DFT results

r2SCAN+U shifted to the HSE06 gap run on NiAlF5 (nickel aluminum fluoride) (No. 71) finished: refractive index at long wavelengths = 1.44, electronic permittivity = 2.07, refractive index at 589 nm = 1.44, birefringence at long wavelengths = 0.026, birefringence at 589 nm = 0.028, Abbe number = 92